{"formula": "trigonal ordered Ge0.4Si0.6C", "sg": "P3m1", "xc": "HSE06", "calculated band gap [eV]": 2.71}
{"formula": "monoclinic GaIn2P3", "sg": "Cc", "xc": "r2SCAN", "calculated band gap [eV]": 1.24}
{"formula": "O4Sn3Zn", "case": "nanosheet", "xc": "HSE06", "calculated band gap [eV]": 3.45}
{"formula": "1:2 ordered perovskite barium magnesium niobate", "case": "ε_[0001] = -1.2%, uniaxial", "xc": "PBE0@PBE", "calculated band gap [eV]": 5.33}
{"formula": "monoclinic Mo4S3Se4Te", "sg": "Cm", "xc": "PBE0", "calculated band gap [eV]": 1.71}
{"formula": "rhombohedral ordered In0.5Ga0.5S", "sg": "R3m", "xc": "PBE+D3", "calculated band gap [eV]": 0.89}
{"formula": "Br2CoCrS2", "case": "nanosheet, in-plane strain: +0.5%, biaxial", "xc": "PBE", "calculated band gap [eV]": 0.00}
{"formula": "orthorhombic O8Sn7Zn", "sg": "Pmm2", "case": "-1.5% biaxial strain parallel to (001)", "xc": "r2SCAN", "calculated band gap [eV]": 0.71}
{"formula": "trigonal V2C (divanadium carbide)", "sg": "P-3m1", "case": "constrained to the Ta2C lattice", "xc": "r2SCAN", "calculated band gap [eV]": 0.00, "measured": "unstrained VC0.5 (alloy, orthorhombic, Pbcn): band gap = 0 eV (a metal, no gap)"}
{"formula": "monoclinic Na3BS3 (sodium orthothioborate)", "sg": "C2/c", "case": "strained +4.5% in shear between [001] and [010]", "xc": "PBEsol+D3", "calculated band gap [eV]": 2.46}
{"formula": "rhombohedral ordered Sc0.5In0.5N", "sg": "R-3m", "case": "-0.8% biaxial strain parallel to (0001)", "xc": "LDA", "calculated band gap [eV]": 1.73}
{"formula": "NaLiNb2O6", "sg": "R3", "case": "at 12 GPa", "xc": "HSE06@PBE", "calculated band gap [eV]": 5.25}